First-principles data

## Be2YN2Cl [P-6m2], +1.6% biaxial strain in the (0001) plane, other dimensions held
PBEsol results
remark: doubtful
harmonic average of the effective mass of holes over crystal directions: 1.385 m_0

## barium monoferrite (Fe2BaS4) [#87]
PBE results
harmonic average of the effective mass of holes over crystal directions: 2.486 m_0
maximum site-projected spin moment: 2.595 μ_B

## monoclinic AlInN2 [#8], (001) biaxial strain, ε = +1.6%
PBE+D3 results
harmonic average of the effective mass of holes over crystal directions: 0.469 m_0

## cubic potassium hexabromoselenate(IV) (K2SeBr6) [#225], (001) biaxial strain, ε = +2.25%
PBEsol results
remark: doubtful
harmonic average of the effective mass of holes over crystal directions: 0.955 m_0